Computed values

We ran RPBE on Ti replacing Si in platinum silicide (PtSi) (space group Pnma, orthorhombic) (remark: not checked against measurements; the crystal distorts easily, so it may depend on the cell) and found that its ΔE<sub>f</sub> relative to the most stable Ti site (Pt-rich limit set by E<sub>f</sub> = 0 for a native defect) is 0.46 eV, its ΔE<sub>f</sub> relative to the most stable Ti site (Si-rich limit set by E<sub>f</sub> = 0 for a native defect) is 1.62 eV and its formation energy above that of the most favorable Ti site, for chemical potentials at the middle of their allowed range is 1.04 eV.
We ran r²SCAN on Ti replacing Rh in rhodium silicide (RhSi) (space group Pnma, orthorhombic) (remark: not checked against measurements) and found that its ΔE<sub>f</sub> relative to the most stable Ti site (Rh-rich limit set by E<sub>f</sub> = 0 for a native defect) is 3.42 eV, its ΔE<sub>f</sub> relative to the most stable Ti site (Si-rich limit set by E<sub>f</sub> = 0 for a native defect) is 0.00 eV and its formation energy above that of the most favorable Ti site, for chemical potentials at the middle of their allowed range is 0.32 eV.